First-principles data

Compound  System  Method  H-Ge bond length of the newly formed bond in the product [angstrom]
Cl-covered Si(001)-2×1  reaction GeH4(g) + Cl* → H* + GeH3Cl(g) (exchange with a surface group; the two bonds swap partners) at a surface Ge atom next to Ge, 2.36 nm² cell  r2SCAN+rVV10  1.53
chlorine-covered germanium (111) surface  reaction SiH4(g) + Cl* → H* + SiH3Cl(g) (exchange with a surface group; the two bonds swap partners) at a surface Ge atom, periodic surface cell, 1.25 nm²  r2SCAN+rVV10  1.53